Calculated properties

UNaSb2S6 in R3, rhombohedral / HSE06 / calculated energy gap: 2.0 eV
Hf5ZrN5 in C2/m / r²SCAN / unscreened Drude plasma energy: 4.13 eV / lowest unscreened intraband plasma energy over electric-field directions: 3.79 eV / energy of the lowest plasmon mode: 19.01 eV / plasmonic figure of merit −ε′/ε″ at 633 nm: 0.52 / αs (opaque sample): 35 % / luminous transmittance of a 10 nm thick film: 29 %